Computed values

cesium cadmium palladium sulfide Cs₄Cd₅PdS₈ in C2, start: HSE06 / derived from G0W0@HSE06 / widening of HSE06's gap by G0W0 0.77 eV